Q: What does r²SCAN give for the Y-Al compound YAl (space group Cmcm)?
A: The crystallographic density Dx is 3.76 g cm⁻³, the energy relative to the most stable decomposition products is 9 meV atom⁻¹, the cohesive energy per atom is 4.33 eV per atom and the DOS(EF) is 0.64 per eV per atom.
Experiment gives YAl (Cmcm) a density of 3.921 g/cm³ (X-ray density).

Task: estimate the r²SCAN result for Ca3Pd2Bi3 (space group Cmcm).
Answer: crystallographic density Dx 7.55 g cm⁻³, energy relative to the most stable decomposition products 24 meV atom⁻¹, cohesive energy per atom 3.49 eV per atom and DOS(EF) 0.32 per eV per atom